monoclinic HgAg2SiTeS3 (Cm) | r²SCAN+rVV10 | theoretical density: 5.84 g cm⁻³ | energy relative to competing phases: 68 meV per atom | cohesive energy Ec: 3.27 eV atom⁻¹
rhombohedral Zn5Cu12Ca2 (R-3m) | r2SCAN | theoretical density: 7.23 g cm⁻³ | energy relative to competing phases: 28 meV per atom | cohesive energy Ec: 3.18 eV atom⁻¹ | density of states at the Fermi energy: 0.35 per eV per atom
monoclinic Al6Ag5 (C2/m) | anisotropic Eliashberg theory in r²SCAN | Tc (anisotropic Eliashberg, r2SCAN, any SOC correction included): 0.2 K
trigonal ZrSe2 (P-3m1) | strained cells' levels (r²SCAN, without spin-orbit coupling) | deformation potential E_def of the valence band: 2.9 eV
orthorhombic Cu2Sr3Si3 (Amm2) | r2SCAN (remark: the magnetic order is undecided) | magnetic moment: 0.06 μB per atom
corundum-type In2O3 | r2SCAN | largest eigenvalue of κ_lat (r2SCAN, phonon BTE, T = 300 K): 16.08 W/(m·K) | relative increase in r²SCAN κ_lat at T = 300 K on removing phonon-isotope scattering: 0.09 %
tetragonal Nb2HfC3 (I4/mmm), spin-orbit: if heavy | the bands' velocities (r²SCAN, with PBEsol's spin-orbit correction) | ωp (r2SCAN + SOC correction, if any): 6.28 eV
orthorhombic Ti3S (Cmcm) | r2SCAN | transport spin polarisation Pt (negative for minority spin): 0.00 % | smallest principal plasma frequency: 2.36 eV | maximum plasma frequency over all directions: 2.53 eV | resistivity scaling figure of merit ρ0 × λ: 20.0 10⁻¹⁶ Ω m² | best-axis ρλ product: 18.8 10⁻¹⁶ Ω m² | resistivity times electron mean free path along the axis where the product is largest: 20.9 10⁻¹⁶ Ω m²
AgAlTeS (Cc) | r2SCAN | largest eigenvalue of κ_lat (r2SCAN, phonon BTE, T = 300 K): 1.38 W/(m·K)
Heusler FeCo2Si | r2SCAN | minimum ħω_p over polarizations: 6.31 eV | plasma frequency anisotropy ωp,mid/ωp,max along the principal axes: 1 | solar absorption efficiency of a flat surface: 42 % | daylight transmittance at a film thickness of 10 nm: 12 % | −ε′/ε″ (633 nm): 0.00 | spectral reflectance at 633 nm: 51 %
Li2TiSiO5 (P4/nmm) | phonons at Γ and the response to a field (r²SCAN+U) | effective polar optical phonon energy ħω_po: 38 meV
Sc2TiN3 (P-3m1) | r2SCAN | cell volume per atom: 10.6 A^3/atom